Computed values

crystal	case	method	remark	result
p(2×2) asymmetric-dimer phase of clean Si0.5Ge0.5(100)	surface Si atom (bonded to 2 Si and Ge, and to N of the adsorbate; 0.7 Å below the adsorbate-free surface's top heavy atom) beside intact adsorbed NH3, coverage 0.82 per nm²	r²SCAN+rVV10	one random arrangement of the alloy	shortest Si-Si bond distance 2.35 Å; maximum Si–Si bond length 2.36 Å; length of the Si–Ge bond 2.51 Å; Si–N(ads) bond length 1.96 Å
bare Si(100) p(2×2) surface with tilted dimers	surface Si atom (bonded to 3 Si, and to N of the adsorbate; 0.4 Å below the adsorbate-free surface's top heavy atom; one of 2 alike) beside intact adsorbed Zr(NEtMe)4, coverage 0.42 per nm²	r²SCAN+rVV10	partly dissociated, with a bond stretched by over 18%	shortest Si-Si bond distance 2.35 Å; maximum Si–Si bond length 2.38 Å; Si–N(ads) bond length 1.85 Å